Simulation summary

When BaSrMgZn [P4mm, No. 99] is calculated with r2SCAN, the plasma frequency is 3.48 eV, the Fermi velocity v_F (rms) is 4.85 ×10⁵ m/s, the ρλ is 21.2 ×10⁻¹⁶ Ω m², the lowest free-carrier plasma energy is 2.63 eV, the ω_p,max is 3.84 eV and the best-axis ρλ is 18.3 ×10⁻¹⁶ Ω m².
When BaYGa2 [P4/mmm] is calculated with r2SCAN, the plasma frequency is 4.46 eV, the Fermi velocity v_F (rms) is 5.98 ×10⁵ m/s, the ρλ is 16.0 ×10⁻¹⁶ Ω m², the lowest free-carrier plasma energy is 3.17 eV, the ω_p,max is 4.98 eV and the best-axis ρλ is 13.1 ×10⁻¹⁶ Ω m².